First-principles data

compound, symmetry, system, theory, remark, result
Si–Ge oxidation by HO₂⁻(aq) in SiGe modeled as the SiHF₂-GeH₃ cluster, -, "stepwise oxidative pathway, 1 M etchant, 3 added explicit waters", PBE0-D3(BJ)/SMD//B3LYP-D4, "this method missed its lab check; no saddle was found, so a constrained structure stands in for it; in ωB97M-V/SMD it lies below a neighboring minimum, so is no barrier from that side", activation free energy from the separated reactants to the first transition state (Si–O bond formation) at 25 °C 20.4 kJ/mol
amorphous SiO2 with 4.1 OH per nm², -, "Mo(CO)6 adsorbed on a full inhibitor layer of bis(dimethylamino)dimethylsilane (bound by SiMe2(NMe2)2 + H* → SiC4H12N* + C2H7N; 2.1 per nm²), 1.45 nm² cell", ωB97M-V//r2SCAN+rVV10, not checked against measurements; one patch of a glass that a learned potential made; the slab has a lower form, "adsorption energy of the intact molecule, negative when bound -0.61 eV"
HI* + O* → OH* + I* on an Ni/Si-terminated NiSi(111) slab, -, -, harmonic transition-state theory on r2SCAN+rVV10//rev-vdW-DF2, the same calculation in rev-vdW-DF2 missed its lab check on barriers, "base-10 logarithm of the per-site forward rate constant in s⁻¹ at 200 °C and unit coverages 11.0; base-10 logarithm of the per-site forward rate constant in s⁻¹ at 300 °C and unit coverages 11.1; base-10 logarithm of the per-site forward rate constant in s⁻¹ at 400 °C and unit coverages 11.2; lg(k_rev/s⁻¹) at 300 °C, site-normalised, unit coverages -1.7"
Rh, Fm-3m, "in tension along [110], other stresses relaxed", r2SCAN, -, transverse strain perpendicular to the loading direction and to [001] at 1% tensile strain -0.1 %; transverse strain perpendicular to the loading direction and to [001] at 2.5% tensile strain -0.2 %; transverse strain perpendicular to the loading direction and to [001] at 5% tensile strain -0.4 %; transverse strain perpendicular to the loading direction and to [001] at 7.5% tensile strain -0.7 %; transverse strain perpendicular to the loading direction and to [001] at 8.8% tensile strain -0.8 %; transverse strain perpendicular to the loading direction and to [001] at 10% tensile strain -1.0 %
anatase cell of 8 TiO₂ units with 1 of its titanium atoms replaced by tin, -, "biaxially strained (001) film, ε = +2%, space group P2", PBEsol, not checked against measurements, "lowest Γ-point optical phonon frequency (24-atom cell, no LO-TO splitting) 40 cm-1; frequency of the highest zone-center optical mode (24 atoms per cell, no LO/TO splitting) 768 cm-1"
bare Ru(0001) substrate, -, "ordered monolayer of the sulfonic acid C4H10O3S (R-SO3H → RSO3* + ½ H2, R = butyl)", BEEF-vdW on rev-vdW-DF2 geometries, "not checked against measurements; a small difference, which magnifies errors", "incremental reaction energy per added molecule (3.17 → 3.97 nm⁻², negative if exothermic) -1.7 eV; incremental reaction energy per added molecule (3.97 → 4.54 nm⁻², negative if exothermic) -1.2 eV"
isolated neutral F–W diatomic system, -, "head-on impact, CM-frame energies, lowest electronic state obtained", scalar-relativistic Hartree-Fock, "not checked against measurements; lacks spin-orbit coupling, which matters here", minimum internuclear distance at a collision energy of 1 eV 1.502 Å; minimum internuclear distance at a collision energy of 3 eV 1.446 Å; minimum internuclear distance at a collision energy of 10 eV 1.316 Å; minimum internuclear distance at a collision energy of 30 eV 1.130 Å; minimum internuclear distance at a collision energy of 100 eV 0.898 Å
m-zirconia, -, "complex of an O vacancy and H at an interstitial site, charge -1, at a 4-fold site of O, C1 symmetry, local vibrational mode: the highest of 2", HSE06 at r2SCAN's lattice, the structure may be metastable in r2SCAN, "harmonic vibrational frequency (72-site supercell, single k-point) 1445 cm-1"
beta-gallium oxide, -, "O vacancy, oxygen site having 3 gallium neighbours, mean distance 1.87 Å, excess of spin-up over spin-down worth 1 μB at charge +1 and 0 μB at charge 0, charge +1 relaxed to a metastable form", DD-r2SCAN, one charge is never the lowest (negative U); such values missed their lab check, "photon energy of vertical emission on electron capture at charge +1, if radiative 1.24 eV; vertical electron photoionization energy of the defect in charge state 0 4.10 eV"
the gas-phase dissociative ionization e⁻ + GaMe2Br → GaMeBr + CH3⁺ + 2 e⁻, -, -, CCSD(T)//ωB97X-D3(BJ), not checked against measurements, minimum energy thermochemically required for the reaction at 0 K 13.01 eV
wurtzite Al0.67Sc0.33N with Si on 8.33% of the cation sites and C on 8.33% of the anion sites, -, "stress-free, one quasi-random Al28Sc16Si4C4N44 cell", PBEsol, -, c-axis longitudinal speed of sound under open-circuit conditions 8.60 km s⁻¹
cyclo[C(CH2CH3)CH2CH2CH2CH] adsorbed on Ru/Si-terminated CsCl-type RuSi(110), -, -, rev-vdW-DF2, this method missed its lab check on binding energies, Gibbs free energy change on adsorption (harmonic) at 200 °C and 10 Pa 0.45 eV; Gibbs free energy change on adsorption (harmonic) at 300 °C and 10 Pa 0.74 eV; Gibbs free energy change on adsorption (harmonic) at 400 °C and 10 Pa 1.02 eV
a-InGaZnO₄ at a low density of 4.75 g/cm³, -, "O atom (of a hydroxyl; neighbours Ga at 1.85 Å (which has 4 O), In at 2.40 Å (5 O), In at 2.46 Å (5 O); H at 1.009 Å; 1.01 Å from the defect) at interstitial H (charge -1; as a hydroxyl; nearest metals Ga at 2.4 Å, Zn at 2.5 Å, In at 2.5 Å, Zn at 3.0 Å and In at 3.0 Å)", HSE06 on r2SCAN geometries, "such values missed their lab check; a learned potential made the glass; it may ionize in a larger cell; metals trap two of the electrons, and in HSE06 such forms are almost never as stable as charge +1", ¹⁷O quadrupolar coupling constant C_Q 5.53 MHz; quadrupolar asymmetry parameter η_Q 0.67
amorphous oxide of In and Zn in the atomic ratio 5:1, -, "In atom (with a share of the trapped electrons; neighbours O at 2.10, 2.19, 2.32, 2.34 and 2.47 Å; nearest metal In at 2.84 Å; 2.22 Å from the defect) at an O vacancy (charge 0; the missing O was bonded to 4 In; nearest metals In at 2.1 Å, In at 2.2 Å, In at 2.6 Å, In at 2.7 Å and Zn at 3.3 Å)", r2SCAN, a learned potential made the glass; the structure isn't a minimum in HSE06, "gain ΔN_s in sphere-integrated s-state occupation, referenced to the same atom in the defect-free system 0.09"
bare Mo(110), -, "surface Mo atom (bonded to H and 10 Mo; level with the adsorbate-free surface's top heavy atom; one of 3 alike) beside the adsorbed product of the step aniline → NHPh* + H* (aniline dissociates at a bond to H), coverage 0.89 per nm²", r2SCAN+rVV10, the product may have lower forms, Mo–H bond length 1.94 Å; minimum Mo–Mo bond length 2.60 Å; d_max(Mo–Mo) 3.14 Å
amorphous MgSiO3, -, "reaction Mg-O + H2O → Mg-OH + H-O of one molecule with one Mg-O bond, at one 1.99 Å bond picked as typical, with the attacked Mg bonded to 5 O, and the leaving O to 1 Si and 2 Mg at angles of 121° and 145° to the bond", transition-state theory on r2SCAN+rVV10, "not checked against measurements; a learned potential made the glass; other bonds change too; may be several orders of magnitude too high; the search is unsure in glasses with a metal; rough, as the saddle's unstable mode wasn't resolved; the attacked bond doesn't fully break; the product is barely a minimum; no tunnelling or back reaction", reaction rate per bond at 25 °C in equilibrium with a gas reservoir at 1 bar (log10 of the value in s⁻¹) -4.0
"amorphous Ta2O5 with 4.7 OH per nm², carrying the product of Mo(CO)6 → Mo(CO)5* + CO", -, "reaction Mo(CO)5* + H2 → Mo(CO)5(H2) (which leaves the surface), 1.27 nm² cell, gas at 10 Pa", transition-state theory on r2SCAN+rVV10, not checked against measurements; one patch of a glass that a learned potential made; the slab has a lower form, "log10(r_net / s⁻¹) per site at 150 °C, competing reactions neglected -3.6; log10(r_net / s⁻¹) per site at 250 °C, competing reactions neglected -1.9; log10(r_net / s⁻¹) per site at 350 °C, competing reactions neglected -0.8; log10(r_net / s⁻¹) per site at 450 °C, competing reactions neglected 0.0"
one Bi atom on a free-standing trigonal-prismatic (1H) NbS₂ monolayer lacking one S atom in the upper face and the S atom directly beneath it, -, -, RPBE on rev-vdW-DF2 geometries, the same calculation in r2SCAN+rVV10 missed its lab check, "E_bind at the most favourable binding site, free-atom reference, positive when bound 2.41 eV; energy at the penetration transition state, referenced to the free atom -0.05 eV; energy at the global minimum site vs. adatom on the pristine sheet -0.51 eV; transition-state energy for passing through the sheet, relative to an adatom on the pristine sheet 1.86 eV"
gallium nitride, No. 186, "hydrogen interstitial at an a-type edge dislocation threading along [0001], Burgers vector 1/3⟨11-20⟩, line along [0001], glide plane (1-100), core structure: 5/7 ring, one defect per 10.4 Å of line", HSE06 on r2SCAN geometries, the same calculation in r2SCAN missed its lab check in Si, "segregation energy to the dislocation with E_F at VBM + 1.6 eV, sign chosen so that positive means attraction 2.41 eV; segregation energy to the dislocation with E_F at VBM + 2.8 eV, sign chosen so that positive means attraction 4.30 eV"
"aluminum-doped Hf₀.₇₅Zr₀.₂₅O₂ in the polar Pca2_1 phase, Al on 12.5% of cation sites with compensating V_O on 3.12% of O sites", -, "unstressed, one Hf₂₁Zr₇Al₄O₆₂ special quasi-random structure, single-domain, long axis labelled 1, positive 3 along the polarization relative to the fluorite parent phase", r2SCAN+rVV10, not checked against measurements, elastic stiffness C44 81 GPa; elastic stiffness C55 47 GPa; elastic stiffness C66 95 GPa
Ti₂AlN, No. 194, W incorporated on the Ti sublattice, PBEsol on r2SCAN geometries, not checked against measurements, "E_sol(W), μ_W = E_bulk(W), μ_Ti = E_bulk(Ti) 1.88 eV"
gas-phase reaction MoCl5 + Si(OH)2(OSiH3)2 → Mo(OSi(OH)(OSiH3)2)Cl4 + HCl, -, second reactant: a molecular model of a geminal silanol; surface modeled: silica, transition-state theory with Eckart tunneling on ωB97M-V//ωB97X-D3(BJ), not checked against measurements, log10(k_∞/k_coll) at 100 °C -7.1; log10(k_∞/k_coll) at 200 °C -7.2; log10(k_∞/k_coll) at 300 °C -7.3; log10(k_∞/k_coll) at 400 °C -7.3
N(O) substitutional point defect at the 180° domain wall with (010) wall plane in FE orthorhombic Pca2_1 HfO₂, -, "with the tetragonal pattern reversed and the polar layers in register, which is locally Pbca, charge -1, defect at (0.25, 0.75, 0.25) of the non-polar parent's cell, 3-fold O site, one defect per 53 Å² of wall, wall moving with oxygen staying in its cation tetrahedron", HSE06 on r2SCAN+rVV10 geometries, not checked against measurements, E_b of the pristine domain wall (same wall area) 1.934 eV
"dissociative electron ionisation of an isolated ZrFCl₃ molecule giving neutral ZrCl₃, F⁺ and 2 outgoing electrons", -, -, B2GP-PLYP-D3(BJ)//ωB97X-D3(BJ), not checked against measurements, minimum energy thermochemically required for the reaction at 0 K 23.87 eV
an O vacancy near the interface of amorphous HfO2 on amorphous InGaZn4O7, -, "2.7 Å into the amorphous InGaZn4O7 from interface 1, at a site bonded to 1 Ga + 3 Zn", HSE06, one site in one model; one charge is only metastable; the glass itself may hold the carrier; includes a wider rearrangement of the stack; not converged with the cell's size; a lower structure may be missing; this method missed its lab check, "(+2/0) charge transition level above the VBM of amorphous InGaZn₄O₇ 2.89 eV; trap depth below the conduction band of amorphous InGaZn₄O₇, +2/0 transition -0.42 eV; (+2/0) charge transition level above the VBM of amorphous HfO₂ 2.59 eV; trap depth below the conduction band of amorphous HfO₂, +2/0 transition 2.97 eV"
copper, No. 225, "complex of a substitutional In impurity and a Cu vacancy, in the energetically most favorable arrangement on its migration route", PBEsol, this method missed its lab check, defect relaxation volume 4.8 Å³
Al adatom on Al-terminated fluorite AuAl2(111), -, "unreconstructed, termination with the lowest surface energy", PBEsol, the same calculation in r2SCAN missed its lab check on pure metals' adatoms; this ideal face wouldn't be stable in equilibrium, migration activation energy 0.81 eV
isolated neutral Si–Bi diatomic system, -, "zero of energy at infinitely separated atoms, lowest electronic state obtained", scalar-relativistic PBE0, not checked against measurements, pair interaction energy at an interatomic distance of 0.6 Å 980.2 eV; pair interaction energy at an interatomic distance of 0.7 Å 594.2 eV; pair interaction energy at an interatomic distance of 0.8 Å 365.2 eV; pair interaction energy at an interatomic distance of 0.9 Å 227.2 eV
α-alumina, -, "Rh incorporated on the Al sublattice, total spin moment of 1 μB in the -3 charge state and 0 μB in the -4 charge state", HISS, one charge is never the lowest (negative U); an unsure charge correction; such values missed their lab check, vertical electron photoionization energy of the defect in charge state -4 2.97 eV; vertical emission energy for radiative hole capture at charge state -4 6.47 eV
amorphous HfO2 with 6.7 OH per nm², -, "Cl atom (bonded to Hf of the surface) of reacted SiCl4 (split into Cl3Si (on O) and Cl (on Hf)), coverage 0.84 per nm²", HSE06 ΔSCF on r2SCAN+rVV10 geometries, "its lab check passed, but had no case like this; one small patch, and a learned potential made the glass; other products may be lower", chlorine 2p3/2 ionisation energy referred to the adsorbate-free surface's vacuum level after calibration against a single measured line 202.20 eV
8-cation-layer free-standing (100) slab of NaCl-type MgO (Fm-3m), -, "bare slab, in-plane cell relaxed, areas from the unrelaxed cell", one-shot HSE06 on r2SCAN+rVV10 orbitals and geometries, not checked against measurements; the k-mesh can miss a band edge, two-surface average ionization energy (IE) 6.26 eV; electron affinity averaged over both surfaces 1.11 eV; calculated energy gap (counting any surface states) 5.15 eV
5-layer WS₂ slab with the stacking sequence AbA BcB AbA BcB AbA, -, "bottom-up stacking notation, uppercase anions", rev-vdW-DF2 with spin-orbit coupling, not checked against measurements, mean on-site electrostatic potential of layer 2 with respect to that of layer 1 (layers labeled from the bottom) -50.7 mV; mean on-site electrostatic potential of layer 3 with respect to that of layer 2 (layers labeled from the bottom) 59.3 mV; mean on-site electrostatic potential of layer 4 with respect to that of layer 3 (layers labeled from the bottom) -59.3 mV; mean on-site electrostatic potential of layer 5 with respect to that of layer 4 (layers labeled from the bottom) 50.7 mV